We ran DFT-r2SCAN on the (100) surface plane of Ag₂BaSiSe₂Te₂ in C2, #5 (11.0-Å-thick slab) (remark: doubtful: the cells may differ in a second way, such as a distortion that only some of them made, so their differences needn't come from the stated change) and found that its ionization potential is 5.14 eV.
We ran TASK on a 2D sheet of RhTeCl in C2/m, #12 (1-layer-thick film) and found that its ionization potential is 5.56 eV.